Simulation summary

According to GGA-PBEsol, interstitial Ga (Ga_i) diffusion in zincblende ZnS (path: the lowest for long-range travel, charge +3) (remark: a rival form or path lies close; not checked against measurements) has a migration volume (positive if pressure raises the barrier) of 2.7 Å³, a dE_m/dε for in-plane biaxial strain, (001) plane (ε > 0 in tension, min. over orientations) of -63 meV/%, a rate of change of the diffusion barrier with equibiaxial tensile strain in the (001) plane, highest value over orientations of 21 meV/%, a (∂E_m/∂ε)_min over orientations, uniaxial stress along [110], tension positive of -32 meV/% and a (∂E_m/∂ε)_max over orientations, uniaxial stress along [110], tension positive of 27 meV/%.